DFT results

Formula  Symmetry  Case  Functional  Remark  Result
orthorhombic ScTi3N4  Cmmm, no. 65  (201) surface  r2SCAN  on (201), O next to Sc, H to N and Sc  r2SCAN E_act for H2O_ads dissociation 0.21 eV; DFT-r2SCAN transition-state energy for bond cleavage in H2O -0.49 eV
hexagonal W4SeS7  P6_3mc, no. 186  start: r²SCAN  G0W0@r²SCAN  -  min. E_g^dir (G0W0, r2SCAN start) 2.16 eV; r2SCAN-based G0W0 direct–fundamental gap difference 0.41 eV
WC-type molybdenum phosphide  -  (10-11) surface  the study of adsorption in HSE06+D4 (starting from r²SCAN's structures)  -  energy change on hydrogen adsorption using the HSE06 hybrid functional with Grimme's D4 dispersion -0.97 eV; energy change on nitrogen adsorption using the HSE06 hybrid functional with Grimme's D4 dispersion -0.68 eV; hydrogen adsorption energy minus nitrogen adsorption energy using HSE06 with the D4 dispersion correction -0.28 eV
tetragonal CsTa25Te6Se4  P4, no. 75  -  r²SCAN+rVV10  -  bulk elastic modulus 42 GPa
tetragonal Th2Co14B  P4_2/mnm, no. 136  elements: metals  r2SCAN  -  lowest antisite pair formation energy 1.73 eV
VMo9As8  P4/m  -  PBEsol  -  modulus of elasticity in shear 90 GPa; modulus of elasticity in tension 228 GPa
orthorhombic RbDy2CuS4  Cmcm, no. 63  -  r²SCAN+rVV10  -  atomic volume 23 Å³/atom
LaY2Ag3F12  P3  -  r2SCAN  -  ΔH_f -3.4 eV/atom